DFT results

- iridium: r2SCAN a-axis length 3.853 angstrom, density 22.32 g/cm3, average nearest-neighbor distance 2.724 angstrom, mean interatomic distance between iridium and its 12 nearest neighbouring atoms 2.724 angstrom; vs lab value: a = 3.839 Å (fcc, synthetic), density 22.5 g/cm³ (cubic)